Calculated properties

amorphous ZrO2 between TiN(001) electrodes with 5.2 more O per nm², Zr atom (bonded to 5 O at 2.08 to 2.18 Å, 1 F at 2.24 Å and 1 N at 2.73 Å; bonded to the added F; 2.7 Å into the amorphous ZrO2 from the electrode's outer plane) at F on O's site (1.9 Å into the amorphous ZrO2 from the electrode's outer plane) in a stack by LAK ΔSCF on r2SCAN geometries (remark: atoms' shifts narrowly missed their lab check; one small model of the interface; a final state screened by an electron from the metal, up to 1 eV under the poorly screened one; without the defect, a final state screened by an electron from the metal, up to 1 eV under the poorly screened one) → core-level Zr 3d binding-energy shift (relative to the same atom without the defect) 0.13 eV
ScCl3* → ScCl2* + Cl* on Al/Sc-terminated Al3Sc(111) with 5.2 preadsorbed C2H5 per nm², in-plane cell area 1.16 nm² by optB88-vdW//rev-vdW-DF2 (remark: the same calculation in rev-vdW-DF2 missed its lab check on clean surfaces' barriers; the saddle has no imaginary mode on a rigid slab; the layer rearranges into a higher form than its reference, and a lower one may exist; getting through the layer probably has a higher barrier) → activation barrier from the adsorbed reactant 0.67 eV, energy of the transition state relative to the gas-phase reactant -0.71 eV